Calculated properties

## ZrO2 (polar orthorhombic, Pca2_1) co-doped with La on 6.25% and Ga on 6.25% of cation sites, with charge-compensating vacancies on 3.12% of the O sublattice, cell and ions relaxed to zero stress, single Zr28La2Ga2O62 SQS cell
DFT-PBEsol results
remark: not checked against measurements; the polar phase is strongly distorted
Hill bulk modulus: 180 GPa
Hill shear modulus: 60 GPa